Task: estimate the transition-state theory on HSE06-D3(BJ)//r²SCAN+rVV10 (no better than guessing on published processes) result for the initial uptake of HfCl4 after the inhibitor butylphosphonic acid (100 Pa; a full layer wherever it stays) on (100)-oriented Cu2O carrying 5.6 OH/nm² in bridge sites (simulating copper's native oxide) relative to an amorphous SiO2 substrate carrying 4.1 OH/nm² (p_precursor = 10 Pa) (remark: r2SCAN+rVV10 missed its lab check on sticking probabilities; first steps on ideal surfaces, not a film's selectivity; one patch of a glass that a learned potential made; the slab has a lower form; this approach missed its lab check on selectivity; uptake on SiO2 may be too high; uptake on oxidised Cu may be too low).
Answer: log10 of the uptake rate on oxidised Cu over that on SiO2 at 150 °C -53.0, log10 of the uptake rate on oxidised Cu over that on SiO2 at 250 °C -43.6 and log10 of the uptake rate on oxidised Cu over that on SiO2 at 350 °C -37.2